First-principles data

Within r²SCAN, tetragonal Pt3Si4TaY2 (space group P-4m2) is found to have a unscreened plasma energy of free electrons of 3.22 eV, a least unscreened plasma energy over polarisations of 1.53 eV, a lowest plasmon of 18.10 eV, a sunlight absorbed by an opaque piece of 47 %, a daylight through a 10 nm film of 26 % and a width of hyperbolic range of 0.08 eV.
Within r2SCAN+rVV10, Ba8Rh2F (space group C2/m) is found to have a field gradient Vzz (Rh) of -4.51 ×10²¹ V/m², a field gradient's asymmetry (Rh) of 0.87, a field gradient Vzz (F) of 0.49 ×10²¹ V/m² and a field gradient's asymmetry (F) of 0.93.
Within r²SCAN, Nb5VRu4 (space group C2/m) is found to have a log moment slope with log volume of 3.87 and a hydrostatic bulk modulus of 227 GPa.
Within r2SCAN+rVV10 shifted to the HSE06 gap, monoclinic K2Se4TlU (space group P2/m) is found to have a refractive index at 589 nm (nearly perpendicular to the bc plane) of 2.54, a refractive index at 589 nm (along b) of 3.02 and a refractive index at 589 nm (at 8° from c) of 3.29.
C20H17N3 (space group P21) was studied in r2SCAN+rVV10 shifted to the HSE06 gap, where its theoretical onset above band gap equals 0.01 eV, its onset of direct absorption at 10 per μm equals 2.31 eV, its direct absorption at 589 nm equals 0.00 per μm and its efficiency of an ideal solar cell 0.5 μm thick by direct absorption equals 15.2 %.
Within r2SCAN+rVV10, triclinic C12H16MoO6S4 (space group P-1) is found to have an energy above hull of 285 meV/atom, a cohesive energy of 4.56 eV/atom and a density of 2.01 g/cm³.
Within r2SCAN+rVV10, monoclinic Ag2K2Se4Te (space group C2/m) is found to have a wavelength (dip in reflectance) of 410 nm and a reflectance (dip in reflectance) of 37 %.
Within r²SCAN, cubic GeNbRh (space group F-43m) is found to have a mean Bader charge (Nb) of 1.41 e, a mean Bader charge (Rh) of -1.19 e and a mean Bader charge (Ge) of -0.22 e.
rhombohedral BiCm3Sn4O14 (space group R-3m) was studied in r²SCAN, where its hole mass (in the ab plane) equals 2.5 m_e and its hole mass (along c) equals 2.8 m_e.
tetragonal BaMnSb2 (space group I4/mmm) was studied in r2SCAN+rVV10, where its energy of formation equals -0.8 eV/atom.
Within r2SCAN+U, Li5MnBr8 (space group Cmmm) is found to have an energy of formation of -1.5 eV/atom.
monoclinic Se10Ta4W (space group Cm) was studied in r2SCAN+rVV10, where its magnetisation equals 0.065 T and its spin polarisation at Fermi level equals 18 %.
Within r²SCAN, cubic AcH2 (space group Fm-3m) is found to have a states at Fermi level with spin-orbit coupling of 0.29 per eV per atom.
Nb3SeI4Br3 (space group P3m1) was studied in r2SCAN+rVV10, where its field gradient Vzz (Nb) equals -9.59 ×10²¹ V/m², its field gradient's asymmetry (Nb) equals 0.04, its quadrupole coupling size (Nb) equals 74.2 MHz, its highest NQR line (Nb) equals 12.4 MHz, its field gradient Vzz (Se) equals -4.02 ×10²¹ V/m² and its field gradient's asymmetry (Se) equals 0.00.
tetragonal Cd3Cl10Rb4 (space group I4/mmm) was studied in r2SCAN+rVV10, where its mean electron mass equals 0.46 m_e.
tetragonal Ni6PdRh (space group P4/mmm) was studied in r²SCAN, where its unscreened plasma energy of free electrons equals 6.26 eV, its least unscreened plasma energy over polarisations equals 6.03 eV, its plasmonic quality −ε1/ε2 at 633 nm equals 0.63, its sunlight absorbed by an opaque piece equals 26 %, its daylight through a 10 nm film equals 17 % and its width of hyperbolic range equals 0.00 eV.
tetragonal Cu2Fe2O5Se2Sr3 (space group I4/mmm) was studied in r²SCAN, where its bulk modulus equals 99 GPa.
Within r²SCAN, Ca2Rh2Zn3 (space group C2/m) is found to have a reflectance (450 nm) of 51 %, a reflectance (550 nm) of 53 %, a reflectance (633 nm) of 58 % and a reflectance (650 nm) of 58 %.
Within r²SCAN, tetragonal AlBe2LiSe4 (space group I-42m) is found to have a quadrupole coupling size (Be) of 0.125 MHz, a highest NQR line (Be) of 0.063 MHz, a field gradient Vzz (Al) of -1.04 ×10²¹ V/m², a field gradient's asymmetry (Al) of 0.00, a quadrupole coupling size (Al) of 3.68 MHz and a highest NQR line (Al) of 1.10 MHz.
Within r²SCAN, Cs2PtF5 (space group P4/mmm) is found to have a hole mass (along c) of 0.13 m_e.
orthorhombic CoNi5 (space group Amm2) was studied in r²SCAN, where its elastic constant (C11) equals 371 GPa, its elastic constant (C12) equals 130 GPa, its elastic constant (C13) equals 153 GPa, its elastic constant (C22) equals 398 GPa, its elastic constant (C23) equals 154 GPa and its elastic constant (C33) equals 370 GPa.
Within r²SCAN, the 151Eu Mössbauer effect in monoclinic Br2CEu2N2 (space group C2/m) is found to have an isomer shift against EuF3 (Eu) of -13.5 mm/s, a quadrupole coupling (Eu) of 6.63 mm/s, a field gradient Vzz (Eu) of 5.28 ×10²¹ V/m² and a field gradient's asymmetry (Eu) of 0.72.
Within r²SCAN, orthorhombic AsGeSc2 (space group Cmcm) is found to have a shear modulus of 58.2 GPa, a Young's modulus of 144 GPa, a Poisson ratio of 0.24, a density of 4.95 g/cm³, a hydrostatic bulk modulus of 91.5 GPa and a universal anisotropy index of 0.66.
Y2NiRh (space group Fm-3m) was studied in r²SCAN, where its shear modulus equals 38.4 GPa, its Young's modulus equals 102 GPa, its Poisson ratio equals 0.33, its density equals 7.19 g/cm³, its hydrostatic bulk modulus equals 103 GPa and its universal anisotropy index equals 0.05.